DFT results

CaFeNiP2 (I-4m2), double counting: fixed, bands: pbesol, kelvin: 600 by PBEsol+DMFT at 600 K with a fixed double counting, paramagnetic => charge gap of the paramagnetic DMFT solution 0.0 eV, m*/m_band (DMFT) 2.18, γ_DMFT per f.u. 26.8 mJ/(mol K²), maximum single-axis long-lived local moment of the paramagnetic phase from DMFT 1.03 Bohr magnetons, largest DMFT instantaneous on-site magnetic moment (z component) 1.91 Bohr magnetons
Na2CoSn5 (C2), double counting: fixed, bands: pbesol, kelvin: 600 by PBEsol+DMFT at 600 K with a fixed double counting, paramagnetic => charge gap of the paramagnetic DMFT solution 0.0 eV, m*/m_band (DMFT) 2.04, γ_DMFT per f.u. 21.4 mJ/(mol K²), maximum single-axis long-lived local moment of the paramagnetic phase from DMFT 0.93 Bohr magnetons, largest DMFT instantaneous on-site magnetic moment (z component) 1.55 Bohr magnetons